{"formula": "Ti(cyclo[CCHCHCHCH])(CH3)2Cp adsorbed on Si/Ti-terminated Ti5Si3(0001)", "xc": "rev-vdW-DF2", "remark": "the program warned about an electronic state; an adsorbate's ring lies on the surface, and has nearly left its metal", "smallest bond length between Ti of the adsorbate and Si of the surface [Å]": 2.70, "shortest adsorbate-surface Ti-Ti bond length [Å]": 3.14, "smallest bond length between C of the adsorbate and Ti of the surface [Å]": 2.31, "smallest bond length between H of the adsorbate and Ti of the surface [Å]": 1.97, "smallest bond length between C of the adsorbate and Si of the surface [Å]": 2.07, "largest Ti-C bond length inside the adsorbate [Å]": 2.39}